Computed values

| Formula | Space group | System | Theory | Remark | Result |
|---|---|---|---|---|---|
| Ca5Zn3 | I4/mcm | (110) surface, ending in half a plane of Ca2Zn2 over 2 Ca | DFT (r2SCAN) | - | tensile surface stress τ averaged over in-plane directions 0.4 N/m |
| strontium hydroxide (Sr(OH)₂) | Pnma | (101) slab, outermost layer a half layer of O, subsurface 2 H, from the bulk band edges | hybrid DFT (HSE06) | - | electron affinity χ 0.6 eV |
| monoclinic zirconia | P2₁/c | La–Ge defect pair (La_Zr–Ge_Zr) | PBE0 | the host may rearrange around La_Zr(+1) | association energy (Ge_Zr⁺¹ + La_Zr⁺¹ → (Ge_Zr–La_Zr)⁺², positive = bound) 0.61 eV |
| MoZnTeO₆ | P2₁2₁2 | neutral missing Zn atom, Zn-rich | r2SCAN+rVV10 | - | ΔE_f 6.8 eV |